First-principles data

Calculations on a substitutional Ru impurity at the Ni site in NiSi2 (#225) with RPBE on r2SCAN geometries (remark: not checked against measurements) yield a dissolution energy of Ru with elemental bulk Ru and Ni as reference states of -0.46 eV.